| Compound | Space group | Functional | Remark | Magnetic moment [Bohr magnetons per atom] |
|---|---|---|---|---|
| HoCdMnScO₆ | No. 129 | r²SCAN+U | 4f moments left out | 0.00 |
| TiTaC₂ | No. 166 | DFT (r2SCAN) | - | 0.00 |
| Na₅Hf₃Ti₄Te₁₄ | No. 166 | DFT (r2SCAN) | the magnetic order is undecided | 0.16 |
| MgCoGe | No. 62 | DFT (r2SCAN) | - | 0.00 |
| CrZrSe3F | P-3m1 | r²SCAN+rVV10 | - | 0.00 |
| NaNiO₂ (sodium nickel dioxide) | No. 15 | DFT (r2SCAN) | the magnetic order is undecided | 0.25 |
| Ir4B | Pmmn | DFT (r2SCAN) | - | 0.00 |
| Pd5C3Bi | P-3 | DFT (r2SCAN) | - | 0.00 |
| SrAgNbO4 | Cmcm | DFT (r2SCAN) | - | 0.00 |
| BeGa2GeN4 | Pna21 | DFT (r2SCAN) | - | 0.00 |
| ScZrO₂N | No. 73 | r²SCAN+rVV10 | - | 0.00 |
| Na₂Si₂O₅·10H₂O | No. 5 | r²SCAN+rVV10 | - | 0.00 |
| Cr₂OsO₆ | No. 136 | r²SCAN+U | - | 0.00 |
| PbNdMgOsO₆ | No. 4 | DFT (r2SCAN) | 4f moments left out | 0.00 |
| Zn₃Sb₂P₄ | No. 166 | r²SCAN+rVV10 | - | 0.00 |
| K₆MgSi₈ | No. 121 | DFT (r2SCAN) | - | 0.00 |
| Mg₇B | No. 63 | DFT (r2SCAN) | - | 0.00 |
| h-ScRuSi | - | DFT (r2SCAN) | - | 0.00 |
| HfVFeC | No. 107 | DFT (r2SCAN) | - | 0.17 |
| Cr4Ti5Si3O20 | C2 | r²SCAN+U | - | 0.00 |
| NiMnTi₂N₄ | No. 13 | DFT (r2SCAN) | the magnetic order is undecided | 0.12 |
| TiSi₃ | No. 2 | DFT (r2SCAN) | - | 0.00 |
| Mn₄Rh₃Pt | No. 166 | DFT (r2SCAN) | - | 0.00 |
| Fe₈O₉(OH)₆ | No. 5 | r²SCAN+U+rVV10 | - | 0.00 |